crystal, symmetry, case, theory, remark, result
tetragonal Ba2HfTiO6, "P4mm, #99", titanium-site niobium (Nb_Ti), DD-RSH-CAM, further charges may be stable, E_CBM - E(+1/0) 1.13 eV
PX-phase lead(II) titanate, -, titanium-on-lead antisite (Ti_Pb), r²SCAN with HSE06 band edges, further charges may be stable, E_CBM - E(+2/+1) 0.58 eV